First-principles data

1. CsKAsP$_2$ (Fmmm): r2SCAN+rVV10 with independent particles and HSE06's gap, where absorption reaches 1 per μm (remark: by direct transitions alone, 0.30 eV above the indirect gap) photon energy at which absorption reaches 1 per μm 1.23 eV
2. Lu$_6$(BO$_3$)$_4$(CO$_3$)$_2$(C$_2$O$_4$) (P2$_1$/c), gap: HSE06, wavelength: 420, thickness: 500: r2SCAN with independent particles and HSE06's gap, where absorption reaches 1 per μm photon energy at which absorption reaches 1 per μm 5.32 eV